Calculated properties

TaMo2CN2 (space group P-6m2), (11-20) surface, 8.7 Å film
functional: HSE
vacuum work function: 4.53 eV

Heusler ScCu2Ga (space group Fm-3m, No. 225), (1 1 0) surface, t_film = 4.3 Å
functional: HSE
calculated energy band gap: 0.00 eV

Na2LiCa6N3Se3 (space group C2/m, No. 12)
functional: r²SCAN
volume: 19.9 A^3/atom

CaYIr2Ga (space group C2, No. 5), neutral calcium antisite on the yttrium site (Ca(Y)), periodic cell with 35 atoms
functional: optPBE-vdW
electronic density of states near the Fermi level (within about 0.4 eV): 0.497 states/eV per atom

Mg2Al2S2Se3 (space group P-3m1), sheet, 2 layers
functional: optB88-vdW
ionisation energy: 5.03 eV

SrWO4 (space group C2/c, No. 15), zirconium incorporated on the strontium sublattice (Zr(Sr)), substitution level 1/4
functional: vdW-DF-cx
remark: doubtful: the moment doesn't fit the electron count, so bands are partly filled on this k-mesh
calculated width of the largest electronic gap close to EF: 2.929 eV
calculated energy gap between occupied and unoccupied states: 0.000 eV

PbO2 (space group Pnma, No. 62), rhenium incorporated on the lead sublattice (Re(Pb)), substitution level 1/8
functional: DFT-LDA
electronic density of states near the Fermi level (within about 0.4 eV): 0.102 states/eV per atom

Al5AsSe4 (space group Immm, No. 71)
functional: GGA-PBEsol
compression modulus: 76 GPa

LaHf2Zn9 (space group R-3m, No. 166), neutral vacant zinc site (Va(Zn)) (site 2 of 3), 36-atom supercell, elemental reference states
functional: GGA-PBEsol
defect formation energy: 0.85 eV

Au5Sn (space group R32)
functional: HSE
electronic density of states near the Fermi level (within about 0.4 eV): 0.236 states/eV per atom

Sn5Ge2Si9 (space group P1), neutral Si-on-Ge antisite (next to 1 Ge, 1 Si and 2 Sn), 32-atom cell, from the pure elements
functional: PET-OMAD-S (machine-learned potential)
defect formation energy: 0.06 eV

BaSc2Pt2 (space group I4/mmm, No. 139), neutral vacant scandium site (Va(Sc)), periodic cell with 25 atoms
functional: r²SCAN
avg. 1NN radial relaxation around the defect (+ outward, − inward): 0.244 Å
greatest distance moved by any host atom: 0.245 Å

Sr2SnO4 (space group P4_2/ncm, No. 138), lead incorporated on the strontium sublattice (Pb(Sr)), substitution level 1/8
functional: HSE
a: 5.787 Å
c-axis lattice parameter: 12.51 Å
doped-site bond distance d_avg, averaged over the 7 nearest neighbours: 2.683 Å
lattice volume change on a per-atom basis: 0.458 %

BaCuBiSe3 (space group P2_1/m, No. 11), (0 1 0) surface, t_film = 10.4 Å
functional: r2SCAN+SOC
remark: doubtful: it includes the strain energy of another functional's geometry
surface energy σ: 0.50 J m⁻²

LaRhGa (space group P4/nmm, No. 129)
functional: r²SCAN
a: 4.334 Å
c-axis lattice parameter: 7.187 Å
mass per unit volume: 7.663 g/cm^3
mean NN distance: 2.728 Å
minimum nearest-neighbour distance: 2.544 Å

Mg3La4Ge (space group P4/mmm, No. 123)
functional: GGA-PBEsol
volume: 28.6 A^3/atom